Simulation summary

- Al7BN8 (space group Cm, #8), point defect Ge_Al, ordered alloy, Wyckoff position 4b, coordinated by 4 N at an average distance of 1.88 Å: DFT (r2SCAN) (remark: this charge state isn't settled) Bader charge of the Ge atom in charge state +1 2.05 e, Bader charge of the Ge atom in charge state -1 1.01 e
- 2H-MoS2 (space group P63/mmc, #194), point defect Ge_Mo: r²SCAN+rVV10 (remark: this charge state isn't settled) Bader charge of the Ge atom in charge state 0 1.27 e
- B4C (space group Cm), Ge on C's site, on the 2a site with 6 B neighbours at a mean 1.74 Å: DFT (r2SCAN) Bader charge of the Ge atom in charge state 0 0.32 e
- HfZrO4 (space group Cmmm), Ge on Hf's site: DFT (r2SCAN) Bader charge of the Ge atom in charge state 0 2.51 e, Bader charge of the Ge atom in charge state -2 1.44 e
- rutile SnO2 (space group P42/mnm), Ge on Sn's site: DFT (r2SCAN) Bader charge of the Ge atom in charge state 0 2.53 e
- cuprite Cu2O, point defect Ge_Cu: DFT (r2SCAN) Bader charge of the Ge atom in charge state +1 0.90 e, Bader charge of the Ge atom in charge state -1 0.94 e
- wurtzite CdSe (space group P63mc), Ge on Cd's site: r²SCAN+rVV10 (remark: this charge state isn't settled) Bader charge of the Ge atom in charge state +2 1.08 e, Bader charge of the Ge atom in charge state 0 0.76 e
- As2Se3 (space group C2/m, #12), point defect Ge_Se, Wyckoff letter i, multiplicity 4, bonded to 3 As, mean bond length 2.64 Å: r²SCAN+rVV10 Bader charge of the Ge atom in charge state 0 0.38 e, Bader charge of the Ge atom in charge state -2 0.16 e